Crystal & Space group & Case & Functional & Remark & Result & experimental value \\
\hline
Fe6 Ge4 Li1 & R-3m & - & PBEsol & doubtful & magnetization M 0.98 μB per atom & - \\
ordered Hf0.5Ti0.5NbN2 & Pmm2 & - & LDA & - & density of electronic states g(E) within roughly 0.4 eV on either side of the Fermi level 0.402 states/eV per atom & - \\
Mo1 Nb1 S1 Se3 & P3m1 & neutral vacant sulfur site (Vac_S), 24-atom cell & TPSS & doubtful & density of electronic states g(E) within roughly 0.4 eV on either side of the Fermi level 0.264 states/eV per atom & - \\
B1 Ba1 Ga1 H2 O3 & P6_3/m & germanium substituting for boron (Ge_B), 25% Ge & PBEsol & - & M_tot per cell 1 Bohr magnetons; largest single-site spin moment (m_max) 0.207 Bohr magnetons & - \\
Ag3 In1 & Cmmm & neutral silver on the indium site (Ag_In), under +0.5% of biaxial strain in the (110) plane, 32-atom cell & PBEsol & - & mean outward displacement of first-shell atoms from the defect site -0.021 Å; maximum displacement of a host atom from its unrelaxed position 0.034 Å & - \\
S3 Se1 Sn1 Ti1 & P3m1 & bromine substituting for selenium (Br_Se), 1 in 4 & PBE+D3(BJ) & - & a 3.564 Å; unit-cell edge length c 11.73 Å; average distance from the dopant site to its 3 nearest neighbors 2.685 Å; ΔV/V (per-atom volumes) 0.678 % & - \\
NiAs-type SnCu & P6_3/mmc & (10-10) surface, 7.1 Å film & PBEsol & - & mean NN distance 2.540 Å; film thickness t from the outermost nuclear positions 5.408 Å; shortest interatomic contact 2.475 Å & - \\
As2 Se3 & C2/m & 2D slab, 2 layers & PBE+D3(BJ) & - & cleavage energy 0.52 J m⁻² & - \\
Si5GeN8 & Pm & - & PBE & - & bulk modulus K 223 GPa & - \\
ordered Sn0.375Si0.125Ge0.5 & P-43m & - & rev-vdW-DF2 & - & density of electronic states g(E) within roughly 0.4 eV on either side of the Fermi level 0.064 states/eV per atom & - \\
Li2 O3 Si1 & Cmc2_1 & (110) surface, 4.6 Å film & PBE & doubtful: it includes the strain energy of another functional's geometry & surface formation energy 1.48 J m⁻² & - \\
Co1 Ge1 Ru1 Zn1 & F-43m & (110) surface, 8.2 Å film & PBEsol & - & vacuum work function 4.85 eV & - \\
Bi1 O8 Sb1 V2 & P422 & - & PBEsol & - & conduction-band effective mass 0.78 m₀ & - \\
Pd1 Sn1 & Pnma & (001) surface, 9.4 Å film & PET-OMAD-S (machine-learned potential) & - & surface formation energy 1.01 J m⁻² & - \\
LiPd2Sn & Fm-3m & (110) surface, 8.9 Å film & r2SCAN+rVV10 & - & vacuum work function 4.34 eV & - \\
Ga1 Sb3 Se4 Te2 & - & 2D slab & TPSS & - & theoretical maximum bandgap in the neighbourhood of the Fermi energy 0.369 eV; theoretical gap between the highest occupied and lowest unoccupied levels 0.369 eV & - \\
orthorhombic PtSi & - & (001) surface, 12.0 Å film & LDA & - & density of electronic states g(E) within roughly 0.2 eV on either side of the Fermi level 0.306 states/eV per atom & - \\
CdAsP & I212121 & - & PET-OMat-S+D3(BJ) (machine-learned potential) & - & formation enthalpy -0.01 eV per atom & - \\
NaLi2N3O6 & Imm2 & - & PBE & doubtful: the cell and its end members may not have kept one structure & enthalpy of mixing ΔH_mix from the Imm2 end members NaNO2 and LiNO2 11.47 meV/atom & - \\
In2AlSb3 & I-4m2 & (100) surface, 9.2 Å film & PBE & - & surface formation energy 0.40 J m⁻² & - \\
Pd4 Se1 & P-42_1c & (001) surface, 5.6 Å film & PBEsol & - & theoretical band gap 0.00 eV & bulk Pd4 Se1 (P-421c): band gap 0 eV (a metal, no gap) \\
Mn2CoAu & P4/mmm & (110) surface, 4.2 Å film & PBEsol & not the ground state; doubtful: differences from other cells or methods may come from unequal k-meshes, smearings or other settings & largest single-site spin moment (m_max) 3.447 Bohr magnetons & - \\
In1 Sb1 Te3 & R3m & 2D slab, 3 layers & optB88-vdW & doubtful & density of electronic states g(E) within roughly 0.2 eV on either side of the Fermi level 0.134 states/eV per atom & - \\
YSc3InN5 & I4mm & - & r2SCAN & - & theoretical maximum bandgap in the neighbourhood of the Fermi energy 0.534 eV; theoretical gap between the highest occupied and lowest unoccupied levels 0.534 eV & - \\
K6Si2O7 & P21/c & N substituting for O (site 3 of 4), 1 in 14 & r2SCAN & - & substitutional energy 5.28 eV & - \\
Ge1 Pt1 S2 Se2 & - & antimony substituting for selenium (Sb_Se) in a sheet, 1 in 12 & PBEsol & doubtful: the moment doesn't fit the electron count, so bands are partly filled on this k-mesh & M_tot per cell 0.502 Bohr magnetons; largest single-site spin moment (m_max) 0.057 Bohr magnetons & - \\
ordered AlP0.5As0.5 & Pmn2_1 & - & HSE06@PBE & - & theoretical band gap 2.05 eV & - \\
Al2 In2 O1 S5 & C2 & - & HSE06@PBE & - & theoretical band gap 1.70 eV & - \\
Ir3 Ni2 & C2/m & - & PBEsol & - & mean atomic volume 12.7 Å³/atom & - \\
Al1 Ba1 Si1 & P-6m2 & calcium substituting for barium (Ca_Ba), 1 in 8 & revTPSS & - & density of electronic states g(E) within roughly 0.4 eV on either side of the Fermi level 0.497 states/eV per atom & - \\
Ag2 Ni1 Sn1 & P4/nmm & - & MS2 & - & density of electronic states g(E) within roughly 0.2 eV on either side of the Fermi level 0.424 states/eV per atom & - \\
GaAlNP & R3m & (11-20) surface, 8.7 Å film & PBE & - & EA 4.37 eV & - \\